Computed values

With RPBE, we obtain for tetragonal ZnN2 (I4/mmm) a N(E) within ~0.2 eV of E_F of 0.620 states/eV per atom and an average band velocity magnitude at E_F of 5.017 10⁵ m/s.
Calculations on Ba2Mn3As2O2 (I-4m2) (-2% uniaxial strain along [110]) with DFT-PBE yield a N(E) within ~0.2 eV of E_F of 0.394 states/eV per atom and a maximum local spin moment of 3.652 μ_B.
Calculations on Pd3Au3Sn2 (P-6m2) with optB86b-vdW yield a N(E) within ~0.2 eV of E_F of 0.487 states/eV per atom.
With optB88-vdW, we obtain for In5N2Sb3 (I-4m2) a N(E) within ~0.2 eV of E_F of 0.380 states/eV per atom.
With DFT-PBE, we obtain for hexagonal GaSb (P63/mmc) a N(E) within ~0.2 eV of E_F of 0.581 states/eV per atom and an energy relative to wurtzite of 212.9 meV per atom.
With DFT (LDA), we obtain for cubic GaBi (Pm-3m) a N(E) within ~0.2 eV of E_F of 0.548 states/eV per atom.
Calculations on PtCoO2 delafossite ((11-20) in-plane biaxial strain of +1.5%, no out-of-plane cell relaxation) with DFT-PBEsol yield a N(E) within ~0.2 eV of E_F of 0.199 states/eV per atom, an average band velocity magnitude at E_F of 5.621 10⁵ m/s, an E_strained − E_unstrained of 8.642 meV per atom and a mean in-plane normal stress in the tension-positive convention of 9.737 GPa.
Calculations on monoclinic OsCoSb4 (P2/m) (+1% isotropic strain within the (001) plane) with DFT (LDA) (remark: doubtful) yield a N(E) within ~0.2 eV of E_F of 0.192 states/eV per atom.
Calculations on CuScO2 (P3m1) (at 4 GPa) with DFT-r2SCAN yield a N(E) within ~0.2 eV of E_F of 0.203 states/eV per atom and an average band velocity magnitude at E_F of 2.054 10⁵ m/s.
Calculations on hexagonal CrWN2 (P-6m2) (-1.5% isotropic strain within the (0001) plane) with revPBE yield a N(E) within ~0.2 eV of E_F of 0.731 states/eV per atom, an average band velocity magnitude at E_F of 3.327 10⁵ m/s, a spin polarisation near the Fermi level of 28.48 % and a maximum local spin moment of 0.744 μ_B.
Calculations on cubic V6OsGe (Pm-3) (uniaxially strained by -1.5% along [110]) with revPBE yield a N(E) within ~0.2 eV of E_F of 0.848 states/eV per atom.
With DFT-r2SCAN, we obtain for ZrNb2N3 (Immm) (-1% biaxial strain in the (001) plane) a N(E) within ~0.2 eV of E_F of 0.309 states/eV per atom, an E_strained − E_unstrained of 3.835 meV per atom and a mean in-plane normal stress in the tension-positive convention of -5.381 GPa.
With DFT-PBEsol, we obtain for hexagonal Mn2P (P-62m) (FM state) (remark: doubtful: the average over energy may be far from the value at the Fermi level itself, and can even change the other way) a N(E) within ~0.2 eV of E_F of 0.882 states/eV per atom.
With DFT (LDA), we obtain for rhombohedral TiCuAl2 (R3m) a N(E) within ~0.2 eV of E_F of 0.605 states/eV per atom and an average band velocity magnitude at E_F of 3.134 10⁵ m/s.
Calculations on simple cubic Bi with vdW-DF-cx yield a N(E) within ~0.2 eV of E_F of 0.564 states/eV per atom.
Calculations on SnGe5Si2 (P3m1) with GFN1-xTB (tight binding) yield a N(E) within ~0.2 eV of E_F of 0.103 states/eV per atom.
Calculations on monoclinic Ti2IrPtSi4 (Pm) (-3% isotropic strain within the (100) plane) with SCAN yield a N(E) within ~0.2 eV of E_F of 0.376 states/eV per atom, an E_strained − E_unstrained of 25.61 meV per atom and a mean in-plane normal stress in the tension-positive convention of -9.910 GPa.
With PW91, we obtain for hexagonal ZrNbN2 (P-6m2) (uniaxially strained by +1.5% along [11-20]) a N(E) within ~0.2 eV of E_F of 0.412 states/eV per atom and an average band velocity magnitude at E_F of 4.115 10⁵ m/s.
Calculations on MnP-type CrP (Pnma) (-1.5% biaxial strain in the (100) plane) with RPBE yield a N(E) within ~0.2 eV of E_F of 0.852 states/eV per atom, an E_strained − E_unstrained of 6.053 meV per atom and a mean in-plane normal stress in the tension-positive convention of -5.419 GPa.
With WC, we obtain for TaNb3 (Fm-3m) a N(E) within ~0.2 eV of E_F of 1.469 states/eV per atom and an average band velocity magnitude at E_F of 5.332 10⁵ m/s.
Calculations on Ba3NP (Pm-3m) (on the lattice of Sr3NP) with DFT-PBE (remark: doubtful) yield a N(E) within ~0.2 eV of E_F of 0.293 states/eV per atom.
With PBE+D3(BJ), we obtain for 1T-NbS2 (P-3m1) a N(E) within ~0.2 eV of E_F of 0.548 states/eV per atom, an average band velocity magnitude at E_F of 4.778 10⁵ m/s, a Voigt–Reuss–Hill shear modulus of 40.75 GPa, a Young's modulus (Voigt–Reuss–Hill average) of 96.83 GPa, a single-crystal elastic constant C11 of 173.9 GPa and a single-crystal elastic constant C12 of 33.10 GPa.
Calculations on Ni2AgCuAl2 (Amm2) (+2.4% biaxial strain in the (001) plane) with TPSS yield a N(E) within ~0.2 eV of E_F of 0.401 states/eV per atom.
Calculations on tetragonal PrOCl (P4/nmm) (+3% isotropic strain within the (001) plane) with DFT-PBE yield a N(E) within ~0.2 eV of E_F of 4.009 states/eV per atom, a spin polarisation near the Fermi level of 100 % and a maximum local spin moment of 1.958 μ_B.